Computed values

Crystal  Symmetry  Functional  Result
trigonal Ge2SbAsTe5  P3m1, #156  r2SCAN+D4  magnetic moment per atom 0.00 μ_B/atom
hexagonal V2Fe5  P6/mmm, #191  r²SCAN  formation energy from the elements 0.09 eV/atom
SrNiO3  I4/mcm  r²SCAN  theoretical band-gap energy 0.00 eV
tetragonal BaLuCuFeO5  P4mm, #99  r2SCAN+U  formation energy from the elements -2.46 eV/atom